Simulation summary

Silicon atoms randomly occupying aluminum lattice sites in cubic Al3 Sc1 (#221) (12.0 per 100 lattice sites, or 16% of the Al sites) was studied in PBEsol, where its typical Si–Si nearest-neighbor distance equals 2.97 angstrom, its typical dNN(Si→Sc) equals 2.78 angstrom, its typical dNN(Si→Al) equals 2.82 angstrom, its typical Sc–Sc nearest-neighbor distance equals 3.95 angstrom, its typical dNN(Sc→Al) equals 2.83 angstrom and its typical Al–Al nearest-neighbor distance equals 2.84 angstrom.